DFT (PBE) predicts that LiB<sub>2</sub>F<sub>7</sub> (P2<sub>1</sub>, No. 4) has a total magnetic moment per atom of 0.0 Bohr magnetons per atom.
DFT (r2SCAN) gives Ti<sub>5</sub>Al<sub>11</sub> (P4mm, No. 99) a volume per atom of 16 Å^3/atom.
r2SCAN+rVV10 gives Bi<sub>2</sub>ScO<sub>4</sub>Cl (P4/mmm, No. 123) a formation energy from the elements of -2.2 eV per atom.
DFT (r2SCAN) gives Cd<sub>2</sub>UO<sub>5</sub> (C2/c, No. 15) a total magnetic moment per atom of 0.0 Bohr magnetons per atom.